DFT-r2SCAN predicts that the (110) surface of Pt3Ag7 (space group Pmm2) (4.6 Å film) (remark: doubtful) has a density of states within about 0.2 eV of the Fermi level of 0.659 states/eV per atom.